Calculated properties

Q: What does HSE06 hybrid DFT give for trigonal Ba₂NiOsO₆ in P3̄m1?
A: The theoretical electronic band gap is 0.83 eV.

Q: What does r2SCAN meta-GGA give for tetragonal VRh₆Zn in P4/mmm?
A: The heat of formation is -0.30 eV/atom.

Q: What does r²SCAN+rVV10 give for triclinic C₁₄H₁₈Fe in P1̄?
A: The E_VBM − E_VBM(opposite spin) is 0.08 eV and the conduction band edge splitting ΔEc between spin channels is 0.11 eV.

Task: estimate the r2SCAN meta-GGA result for orthorhombic Hf₄Al₁₁Si in Pmmm.
Answer: interband ε2 at 3 eV 18 and interband ε2 at 5 eV 12

Task: estimate the r2SCAN meta-GGA result for MgMn4S8 in R-3m.
Answer: density of states at the Fermi level 0.082 per eV per atom

Task: estimate the r2SCAN meta-GGA result for tetragonal VNi₂Zn in P4/mmm.
Answer: heat of formation -0.22 eV/atom

Q: What does r²SCAN+U give for monoclinic Na₂SrV₃O₉ in P2₁/c?
A: The hole effective mass at 2° from the a axis is 15 m_e.

Q: What does r²SCAN+rVV10 give for C10H18CaO5 in P-1?
A: The bulk elastic modulus is 24 GPa.